First-principles data

Crystal  Space group  Case  Functional  Result
Ca2CuZn2P3(10-12)  P63/mmc  terminated by a half layer of Ca, with Cu (out of CuP2), 2 P (out of CuP2), Zn, a half layer of Ca and Zn beneath  r²SCAN  outward shift δz of outer Ca atoms with respect to mid-slab -0.29 Å
CaPdSi(010)  P21/c  CaPdSi-terminated, with CaPdSi beneath  r²SCAN  outward shift δz of outer Ca atoms with respect to mid-slab 0.04 Å; outward shift δz of outer Si atoms with respect to mid-slab -0.09 Å; outward shift δz of outer Pd atoms with respect to mid-slab -0.14 Å
CaCu4P2  P42/mnm  (100) surface, ending in half a plane of Ca over Cu  r²SCAN  outward shift δz of outer Ca atoms with respect to mid-slab -0.14 Å
SrCrP2O7(011)  P21/c  Sr-terminated, with a half layer of O, Cr and O beneath  r²SCAN+U  outward shift δz of outer Sr atoms with respect to mid-slab -0.55 Å
ZrBi(001)  Cmcm  Bi-terminated, with Zr beneath  r²SCAN  outward shift δz of outer Bi atoms with respect to mid-slab 0.09 Å
EuUI6(001)  C2/c  terminated by 3 I, with EuU beneath  r²SCAN+rVV10  outward shift δz of outer I atoms with respect to mid-slab 0.00 Å
BaPtTeO6(11-22)  P312  O-terminated, with 2 O beneath  r²SCAN  outward shift δz of outer O atoms with respect to mid-slab -0.34 Å
eulytite-type bismuth germanate(100)  -  terminated by a half layer of Bi, with O (out of GeO4), a half layer of O, a half layer of Ge, 2 O, a half layer of O, 2 Bi, GeO3 (out of GeO4), a half layer of Bi and 2 O beneath  r²SCAN  outward shift δz of outer Bi atoms with respect to mid-slab -0.31 Å
rhombohedral CuTi2S4(01-12)  -  S-terminated, with S and Cu beneath  r²SCAN  outward shift δz of outer S atoms with respect to mid-slab 0.25 Å
UOsB4(010)  Cmmm  U-terminated, with 2 B beneath  r²SCAN  outward shift δz of outer U atoms with respect to mid-slab -0.02 Å
Zn2InPN4  Pmn21  (110) surface, ending in In over N  r²SCAN  outward shift δz of outer In atoms with respect to mid-slab -0.20 Å
Sr2CuMnO3S  P4/nmm  (100) surface, ending in Sr2CuMnO3S over Sr2CuMnO3S  r²SCAN  outward shift δz of outer Cu atoms with respect to mid-slab -0.35 Å; outward shift δz of outer Mn atoms with respect to mid-slab 0.09 Å; outward shift δz of outer S atoms with respect to mid-slab 0.18 Å
hollandite KV4O8(100)  -  terminated by a half layer of K, with O beneath  r²SCAN  outward shift δz of outer K atoms with respect to mid-slab -0.39 Å
MnIr2Te6(010)  C2/m  MnIr2Te6-terminated, with MnIr2Te6 beneath  r²SCAN  outward shift δz of outer Ir atoms with respect to mid-slab -0.32 Å; outward shift δz of outer Mn atoms with respect to mid-slab -0.22 Å
Ti2MoC3(100)  Pnma  terminated by MoC (out of Ti2MoC3), with Ti2C2 (out of Ti2MoC3), Ti2MoC3 and Ti2MoC3 beneath  r²SCAN  outward shift δz of outer Mo atoms with respect to mid-slab -0.28 Å; outward shift δz of outer C atoms with respect to mid-slab -0.06 Å
LaPd3S4  Pm-3n  (211) surface, ending in half a plane of S over Pd  r²SCAN  outward shift δz of outer S atoms with respect to mid-slab -0.18 Å
Zr3TiN4(0001)  R-3m  terminated by a half layer of Ti, with N beneath  r²SCAN  outward shift δz of outer Ti atoms with respect to mid-slab -0.32 Å
CrVMoO7  P-1  (011) surface, ending in O over O, V and O  r²SCAN+U  outward shift δz of outer O atoms with respect to mid-slab 0.23 Å
Mg13Co(001)  C2/m  terminated by a half layer of Mg, with Mg and 2 Mg beneath  r²SCAN  outward shift δz of outer Mg atoms with respect to mid-slab -0.22 Å
celestine (strontium sulfate)  Pnma  (100)-oriented surface, O-terminated, with S, 2 O and Sr beneath  r²SCAN  outward shift δz of outer O atoms with respect to mid-slab 0.18 Å
MgPd4Au3(101)  I4/mmm  terminated by a half layer of Au, with Pd, Au, Pd and Mg beneath  r²SCAN  outward shift δz of outer Au atoms with respect to mid-slab -0.17 Å
TmRhGe  Pnma  (001) surface, ending in Tm over Ge  r²SCAN  outward shift δz of outer Tm atoms with respect to mid-slab -0.23 Å
La3P2Te(10-10)  P-3m1  terminated by La (out of LaP), with P (out of LaP) and LaTe beneath  r²SCAN+rVV10  outward shift δz of outer La atoms with respect to mid-slab -0.29 Å
layered perovskite Ca3Ti2O7(100)  -  O-terminated, with Ca beneath  r²SCAN  outward shift δz of outer O atoms with respect to mid-slab -0.02 Å